Sn4GeS4Se6 (P3m1), +2.4% [0001] uniaxial strain by OFR2 (remark: doubtful: the gap is so narrow that the bands may be crossed or inverted) → computed band gap 0.09 eV
YAu2Zn5 (Immm), +0.75% (001) biaxial strain by DFT (PBEsol) → computed band gap 0.00 eV